First-principles data

## Sr2HgSbP (Cmc21)
r2SCAN+rVV10 results
hole effective mass along [100]: 0.18 m₀
effective hole mass along the crystallographic c axis: 1.3 m₀
m_h* along b: 2.1 m₀

## gallium zirconium fluoride (GaZrF5) (C2/c, monoclinic)
r2SCAN meta-GGA results
hole effective mass at 8° from the normal to the ab plane: 1.2 m₀
m_h* along b: 2.4 m₀
effective hole mass along a direction 8° from the a axis: 3.2 m₀

## calcium mercury fluoride (CaHgF5) (C2/c, monoclinic)
r2SCAN meta-GGA results
effective hole mass along the crystallographic c axis: 1.6 m₀
m_h* along b: 5.3 m₀

## lithium cerium yttrium selenide (Li2CeYSe4) (P2/m, monoclinic)
r2SCAN meta-GGA results
m_h* along b: 19 m₀

## beryllium gallium sulfide (BeGa2S4) (I-4, tetragonal)
r2SCAN meta-GGA results
ab-plane hole mass: 0.77 m₀
effective hole mass along the crystallographic c axis: 1.1 m₀

## rubidium potassium thallium chloride (RbK2Tl2Cl5) (Immm, orthorhombic)
r2SCAN+rVV10 results
m_h* along b: 0.40 m₀
hole effective mass along [100]: 1.9 m₀

## Rb2CsGe2Br7 (C2/m, monoclinic)
r2SCAN+rVV10 results
hole effective mass along [100]: 0.12 m₀
m_h* along b: 0.13 m₀

## NaPdAuO4 (Imma)
r2SCAN meta-GGA results
hole effective mass along [100]: 1.2 m₀
effective hole mass along the crystallographic c axis: 4.2 m₀
m_h* along b: 9.6 m₀

## YGeF7 (P21, monoclinic)
r2SCAN meta-GGA results
m_h* along b: 10 m₀

## PdGeO4 (C2/m)
r2SCAN+rVV10 results
hole effective mass at 5° from the normal to the ab plane: 1.3 m₀
effective hole mass along a direction 5° from the a axis: 3.3 m₀
m_h* along b: 4.8 m₀

## cesium indium titanium bromide (Cs2InTiBr6) (C2/m, monoclinic)
r2SCAN+U+rVV10 results
out-of-plane hole effective mass (⊥ ab): 0.97 m₀
hole effective mass along [100]: 2.4 m₀
m_h* along b: 2.7 m₀

## magnesium nickel manganese oxide (MgNiMn3O8) (R-3m, rhombohedral)
r2SCAN+U results
ab-plane hole mass: 3.6 m₀
effective hole mass along the crystallographic c axis: 1.4 m₀

## C14H13N5OZn (P-1, triclinic)
r2SCAN+rVV10 results
effective mass of holes at an angle of 4° to [1−11]: 2.3 m₀
effective hole mass along a direction 25° from the a axis: 9.4 m₀

## monoclinic HoP5O14 (C2/c, monoclinic)
r2SCAN meta-GGA results
out-of-plane hole effective mass (⊥ ab): 4.0 m₀
hole effective mass along [100]: 11 m₀
m_h* along b: 17 m₀

## C12H12Br2CuN2 (C2/c, monoclinic)
r2SCAN+rVV10 results
hole effective mass at 5° from the normal to the ab plane: 5.8 m₀
m_h* along b: 8.2 m₀
effective hole mass along a direction 5° from the a axis: 18 m₀

## potassium calcium mercury fluoride (K2CaHgF6) (P21/c, monoclinic)
r2SCAN meta-GGA results
out-of-plane hole effective mass (⊥ ab): 3.3 m₀
m_h* along b: 4.3 m₀
hole effective mass along [100]: 4.6 m₀

## MgCo5MnO12 (P1)
r2SCAN+U+rVV10 results
effective hole mass along a direction 19° from the a axis: 3.3 m₀
hole mass 19° off the (010) normal: 4.2 m₀

## magnesium zinc sulfide (MgZn3S4) (Pm, monoclinic)
r2SCAN meta-GGA results
m_h* along b: 1.1 m₀
m* of holes at 2° from the c-axis: 1.3 m₀
effective mass of holes at 2° to the bc-plane normal: 1.7 m₀

## silver rhenium oxide (AgReO4) (I41/a, tetragonal)
r2SCAN meta-GGA results
ab-plane hole mass: 2.5 m₀
effective hole mass along the crystallographic c axis: 49 m₀

## C10H12N4O5 (P-1, triclinic)
r2SCAN+rVV10 results
effective mass of holes at an angle of 3° to [1−10]: 6.4 m₀
m* of holes at 20° from the c-axis: 38 m₀
effective mass of holes at an angle of 10° to [111]: 47 m₀

## C7H11NO4 (P21)
r2SCAN+rVV10 results
effective mass of holes at an angle of 20° to [101]: 1.8 m₀
m_h* along b: 7.4 m₀
effective mass of holes at an angle of 11° to [10−1]: 14 m₀

## barium indium phosphide (BaInP) (P3m1, trigonal)
r2SCAN+rVV10 results
ab-plane hole mass: 0.71 m₀
effective hole mass along the crystallographic c axis: 0.15 m₀

## Na8As2Te (Immm, orthorhombic)
r2SCAN+rVV10 results
hole effective mass along [100]: 0.32 m₀
m_h* along b: 2.2 m₀
effective hole mass along the crystallographic c axis: 9.7 m₀

## GaPSeS3 (P1, triclinic)
r2SCAN meta-GGA results
effective mass of holes at an angle of 14° to [1−11]: 0.64 m₀
effective mass of holes at an angle of 17° to [1−1−1]: 1.1 m₀
effective mass of holes at an angle of 23° to [110]: 1.8 m₀

## C20H17NO8S2 (P1, triclinic)
r2SCAN+rVV10 results
hole effective mass at 3° from the normal to the ab plane: 2.9 m₀
effective mass of holes at an angle of 8° to [110]: 12 m₀
effective mass of holes at an angle of 3° to [1−10]: 46 m₀

## BaSrO2 (R-3m)
r2SCAN meta-GGA results
ab-plane hole mass: 1.9 m₀
effective hole mass along the crystallographic c axis: 1.9 m₀

## mercury rhenium bromide (Hg2ReBr8) (C2/m, monoclinic)
r2SCAN+rVV10 results
effective mass of holes at an angle of 5° to [101]: 1.1 m₀
m_h* along b: 14 m₀
hole effective mass at 24° from the normal to the ab plane: 27 m₀

## alpha-As2Se3
r2SCAN+rVV10 results
m* of holes at 6° from the c-axis: 0.35 m₀
m_h* along b: 1.3 m₀
effective mass of holes at 6° to the bc-plane normal: 5.7 m₀

## Ba(NH3)2(BH4)2 (Pnc2)
r2SCAN+rVV10 results
hole effective mass along [100]: 1.6 m₀
m_h* along b: 1.7 m₀

## Fr2NbAtBr5 (I4mm)
r2SCAN+rVV10 results
ab-plane hole mass: 1.7 m₀
effective hole mass along the crystallographic c axis: 1.8 m₀

## praseodymium rhenium oxide (Pr3ReO7) (Cmcm, orthorhombic)
r2SCAN meta-GGA results
effective hole mass along the crystallographic c axis: 1.7 m₀
hole effective mass along [100]: 7.1 m₀
m_h* along b: 11 m₀

## MnC2O6 (P21/c, monoclinic)
r2SCAN+U results
m* of holes at 9° from the c-axis: 1.9 m₀
m_h* along b: 5.1 m₀
effective mass of holes at 9° to the bc-plane normal: 11 m₀